DFT results

PBEsol gives triclinic Cs2PbO2 [P-1] an E_form of -1.3 eV/atom.
r2SCAN+rVV10 predicts that Na2Cu2CrTe4 [C2/m] (remark: doubtful: it includes the strain energy of another functional's geometry) has an E_form of -0.5 eV/atom.
r2SCAN+rVV10 gives monoclinic Nb2SnS6 [C2/m] an E_form of -1.0 eV/atom.
mBEEF predicts that CuCo5 [Cmmm] (remark: doubtful: it includes the strain energy of another functional's geometry) has an E_form of 0.0 eV/atom.
optB88-vdW predicts that orthorhombic MgSnBi2 [Pmmn] (remark: doubtful: it includes the strain energy of another functional's geometry) has an E_form of 0.0 eV/atom.
r²SCAN gives BaSrMn4O8 [P-31m] an E_form of -2.3 eV/atom.
MACE-MPA-0 (machine-learned potential) gives Cd2SnS3 [C2/m] (C2/m order) an E_form of -0.5 eV/atom.
rev-vdW-DF2 predicts that GePtS3Se [Pm] has an E_form of -0.4 eV/atom.
PBEsol gives monoclinic Y2WMoGe2C [Cm] an E_form of -0.6 eV/atom.
PBEsol predicts that rhombohedral ordered Mg0.5Zn0.5S [R3m] has an E_form of -1.1 eV/atom.
SevenNet-0 (machine-learned potential) gives hexagonal InBi2 [P6/mmm] an E_form of 0.0 eV/atom.
LDA predicts that orthorhombic AgAu3In4O8 [Imm2] (remark: doubtful: it includes the strain energy of another functional's geometry) has an E_form of -1.2 eV/atom.